{"formula": "YTi7Si8O28", "sg": "P1, No. 1", "xc": "r²SCAN+U", "largest atomic magnetic moment [μ_B]": 0.72, "J_s [T]": 0.07, "energy of the lowest non-ferromagnetic order relative to the ferromagnetic state [meV per magnetic atom]": -2}
{"formula": "Ba2Ni", "sg": "C2/m, No. 12", "xc": "DFT (r2SCAN)", "largest atomic magnetic moment [μ_B]": 0.37, "J_s [T]": 0.00, "Fermi-level spin polarization magnitude [%]": 1, "energy of the lowest non-ferromagnetic order relative to the ferromagnetic state [meV per magnetic atom]": -11}